Computed values

Within r2SCAN, the (0001) surface of MoSi2 (space group P6222) is found to have a surface energy σ of 2.21 J/m^2.

The (001) face of PbAs2Te4 (space group P2_1/m) was studied in r²SCAN+rVV10, where its surface energy σ equals 0.21 J/m^2.

The (010) surface of Ir2GeSiP2 (space group Pm) was studied in r2SCAN, where its surface energy σ equals 1.68 J/m^2.

The (010) face of Hf2TiPt2AuZn3 (space group Cmcm) was studied in PBEsol, where its surface energy σ equals 1.74 J/m^2.

The (11-20) face of Zr2CoNiGeSb (space group R3m) (nonmagnetic calculation) was studied in r2SCAN, where its surface energy σ equals 2.02 J/m^2.

The (211) surface of Mg4P6N12S (space group I-43m) was studied in r2SCAN (remark: may be polar), where its surface energy σ equals 2.19 J/m^2.

The (10-1) face of Ni12B3P (space group Pm) (nonmagnetic calculation) was studied in PBEsol, where its surface energy σ equals 2.46 J/m^2.

Within r2SCAN, the (01-13) face of Na2BaS2 (space group P-3m1) is found to have a surface energy σ of 0.40 J/m^2.